{"compound": "CsErZnSe3", "space_group": "Cmcm", "system": "Er on Cs's site", "method": "r2SCAN+rVV10 with HSE06 band edges", "zero phonon line (hole capture at charge 0) [eV]": 1.96, "relaxation energy (hole capture at charge 0) [eV]": 0.95, "emission peak if radiative (hole capture at charge 0) [eV]": 1.01, "emission width at 300 K (hole capture at charge 0) [eV]": 0.53}
{"compound": "K2NiF4-type Ba2ZrO4", "system": "zirconium on the barium site", "method": "r2SCAN with HSE06 band edges", "remark": "further charges may be stable", "zero phonon line (hole capture at charge +1) [eV]": 4.26, "relaxation energy (hole capture at charge +1) [eV]": 1.78, "mean phonon energy (hole capture at charge +1) [meV]": 36, "classical barrier to nonradiative capture (hole capture at charge +1) [eV]": 0.87, "emission peak if radiative (hole capture at charge +1) [eV]": 2.48, "emission width at 300 K (hole capture at charge +1) [eV]": 0.77}